Crystal & Case & Method & in-plane transverse strain [%] \\
\hline
Nb$_2$S$_3$Te & atomically thin sheet, +0.8% uniaxial strain along the shortest lattice vector & r²SCAN & -0.227 \\
WMo₂ReS₈ & 2D slab, uniaxially strained by -2% along a shortest lattice vector & r²SCAN & 0.710 \\
NbWTe₄ & 2D slab, uniaxially strained in-plane by +2%, normal to a shortest lattice vector & r²SCAN & -0.218 \\